DFT results

reaction Ru(chd)(CO)3* → Ru(chd)(CO)2* + CO* on Al-terminated RuAl(100) precovered with 22.3 Ru per nm², 1.61 nm² cell, chd: 1,3-cyclohexadiene by optB88-vdW//rev-vdW-DF2 (remark: the same calculation in rev-vdW-DF2 missed its lab check on clean surfaces' barriers; the barrier may be too high, as the path starts above the reactants' lowest state; the search may have missed a lower arrangement of the layer; it binds differently on the clean surface) => transition-state energy relative to that on the clean surface, both referenced to the gas phase -3.66 eV
CH3CH2OH* → CH3CH2O* + H* on Ir(111) precovered with 2.9 CH2CHCH2/nm², A = 1.03 nm² by RPBE//rev-vdW-DF2 (remark: it binds differently on the clean surface) => transition-state energy relative to that on the clean surface, both referenced to the gas phase 0.76 eV
reaction Ru(MeCp)2* + O* → Ru(MeCp)* + cyclo[C(CH3)(O)CHCHCHCH]* on Ru(0001) precovered with 7.5 O per nm², A = 1.59 nm² by optB88-vdW//rev-vdW-DF2 (remark: the same calculation in rev-vdW-DF2 missed its lab check on clean surfaces' barriers; only an estimate, as no saddle converged; the clean surface's cell may differ in width; the clean surface's value is doubtful; it binds differently on the clean surface) => transition-state energy relative to that on the clean surface, both referenced to the gas phase 1.99 eV
surface reaction O2(ad) → 2 O(ad) on Rh(211) with coadsorbed acetylacetonate (acac) at 1.7 nm⁻², 1.78 nm² cell, acac: acetylacetonate by optB88-vdW//rev-vdW-DF2 (remark: the same calculation in rev-vdW-DF2 missed its lab check on clean surfaces' barriers; the clean surface's value is doubtful; the clean surface's cell may differ in width) => transition-state energy relative to that on the clean surface, both referenced to the gas phase -0.11 eV
the reaction Co(Me-amd)2* → Co(CH3NC(CH3)NCH2)(Me-amd)* + H* on Co/Si-terminated CoSi(100) precovered with 5.1 CH3 per nm², 1.56 nm² cell, Me-amd: N,N'-dimethylacetamidinate by RPBE//rev-vdW-DF2 (remark: the clean surface was searched harder than the layer; it binds differently on the clean surface) => transition-state energy relative to that on the clean surface, both referenced to the gas phase 3.18 eV
the reaction Ni(CO)4* → Ni(CO)3* + CO* on Al/Ni-terminated NiAl(110) precovered with 4.3 CO per nm², 0.94 nm² cell by rev-vdW-DF2 (remark: this method missed its lab check on clean surfaces' barriers; the clean surface was searched harder than the layer; the clean surface's value is doubtful) => transition-state energy relative to that on the clean surface, both referenced to the gas phase 0.32 eV
the reaction NiCp(NO)* → Ni(cyclo[CCHCHCHCH])(NO)* + H* on Ni-terminated δ-Ni2Si(100) (axes b < a < c) precovered with 4.8 I per nm², 1.05 nm² cell by r2SCAN+rVV10//rev-vdW-DF2 (remark: the same calculation in rev-vdW-DF2 missed its lab check on clean surfaces' barriers; it binds differently on the clean surface) => transition-state energy relative to that on the clean surface, both referenced to the gas phase 1.83 eV
Al(C2H5)3_ads → Al(C2H5)2_ads + C2H5_ads on CuAl2(001) (θ phase, Al termination, 6.2 preadsorbed I/nm²), A = 1.46 nm² by optB88-vdW//rev-vdW-DF2 (remark: the same calculation in rev-vdW-DF2 missed its lab check on clean surfaces' barriers; it binds differently on the clean surface) => transition-state energy relative to that on the clean surface, both referenced to the gas phase 1.51 eV
surface reaction CH3CH2I* → CH3CHI* + H* over Mo(110) in the presence of 2.3 adsorbed acac groups per nm², 1.75 nm² cell, acac: acetylacetonate by optB88-vdW//rev-vdW-DF2 (remark: the same calculation in rev-vdW-DF2 missed its lab check on clean surfaces' barriers; the layer has a lower arrangement that the search missed; the clean surface's value is doubtful; the clean surface's cell may differ in width) => transition-state energy relative to that on the clean surface, both referenced to the gas phase 0.98 eV
cleavage of Si2H6* into SiH3SiH2* + H* on a NiSi2(111) slab terminated by Si and pre-covered by 7.8 CO per nm², A = 1.15 nm² by rev-vdW-DF2 (remark: this method missed its lab check on clean surfaces' barriers; the layer has a lower arrangement that the search missed; the surface itself rearranges; counts from the reactant's rearranged layer; the top may be too high, as its layer is in a higher form than the reactant's; the layer is metastable; only an estimate, as no saddle converged) => transition-state energy relative to that on the clean surface, both referenced to the gas phase -0.08 eV
reaction H2* → 2 H* on Si-terminated C54-TiSi2(111) precovered with 17.6 H per nm², A = 1.36 nm² by optB88-vdW//rev-vdW-DF2 (remark: the same calculation in rev-vdW-DF2 missed its lab check on clean surfaces' barriers; the layer has a lower arrangement that the search missed; the barrier may be too high, as the path starts above the reactants' lowest state; the surface itself rearranges; the layer rearranges into a higher form than its reference, and a lower one may exist; the search may have missed a lower arrangement of the layer; may include a further rebuilding of the surface; DFT didn't follow the whole path; it binds differently on the clean surface) => transition-state energy relative to that on the clean surface, both referenced to the gas phase 0.29 eV
the reaction Nb(Cp)* → Nb(cyclo[CCHCHCHCH])* + H* on Si-terminated NbSi2(10-12) precovered with 15.6 Si per nm², 1.53 nm² cell by optB88-vdW//rev-vdW-DF2 (remark: the same calculation in rev-vdW-DF2 missed its lab check on clean surfaces' barriers; the layer has a lower arrangement that the search missed; the saddle has no imaginary mode on a rigid slab; the surface itself rearranges; counts from the reactant's rearranged layer; the layer is metastable; the barrier may be too low, as DFT didn't follow the whole path; the saddle is mainly another motion than the bond's breaking) => transition-state energy relative to that on the clean surface, both referenced to the gas phase 0.17 eV
SiHCl3(ads) → SiHCl2(ads) + Cl(ads) on Si-terminated RhSi(011), MnP structure with axes b < a < c, at an F precoverage of 10.1 nm⁻², A = 1.58 nm² by rev-vdW-DF2 (remark: this method missed its lab check on clean surfaces' barriers; the layer has a lower arrangement that the search missed; the surface itself rearranges; counts from the reactant's rearranged layer; the top may be too high, as its layer is in a higher form than the reactant's; may include a further rebuilding of the surface; the clean surface's value is doubtful; it binds differently on the clean surface) => transition-state energy relative to that on the clean surface, both referenced to the gas phase 1.77 eV
reaction NiCp(NO)* → Ni(NO)* + (Cp)* on Ni/Si-terminated NiSi(111) precovered with 7.8 Ni per nm², A = 1.16 nm² by optB88-vdW//rev-vdW-DF2 (remark: the same calculation in rev-vdW-DF2 missed its lab check on clean surfaces' barriers; it binds differently on the clean surface) => transition-state energy relative to that on the clean surface, both referenced to the gas phase -1.07 eV
surface Si3H8 splitting into SiH3SiH2 and SiH3, all adsorbed, on Ru/Si-terminated CsCl-type RuSi(110) precovered with 14.4 Si per nm², A = 0.97 nm² by rev-vdW-DF2 (remark: this method missed its lab check on clean surfaces' barriers; the clean surface was searched harder than the layer; it binds differently on the clean surface) => transition-state energy relative to that on the clean surface, both referenced to the gas phase 3.24 eV
surface reaction Al(CH3)3Cl_ad → Al(CH3)3_ad + Cl_ad on Al-terminated Al3Ta(110) in the presence of 8.6 coadsorbed C per nm², A = 1.4 nm² by RPBE//rev-vdW-DF2 (remark: the layer has a lower arrangement that the search missed; the surface itself rearranges; counts from the reactant's rearranged layer; may include a further rebuilding of the surface; the clean surface's value is doubtful) => transition-state energy relative to that on the clean surface, both referenced to the gas phase -0.78 eV